{"formula": "clean (110) facet of Mo", "case": "reaction [C4H9S]* + Mo(MeCp)(CO)2(NO) → [C4H9S]Mo(MeCp)(CO)(NO)* + CO (Mo(MeCp)(CO)2(NO) = dicarbonyl(methylcyclopentadienyl)(nitrosyl)molybdenum) at a full inhibitor layer of butanethiol (bound by BuSH → C4H9S* + ½ H2; 5.9 per nm²), less one molecule per cell,, 1.54 nm² cell", "xc": "rev-vdW-DF2//r²SCAN+rVV10", "remark": "not checked against measurements; other bonds change too", "reaction energy to the adsorbed products, relative to the separated reactants [eV]": -1.89, "ΔEr for non-interacting reactants going to non-interacting products [eV]": 1.00}